First-principles data

At the GGA-PBEsol level, WV$_3$Ta$_2$ (R$\bar{3}$m) (+1% biaxial strain in the (11-20) plane) shows a cell volume per atom of 15 Å³/atom.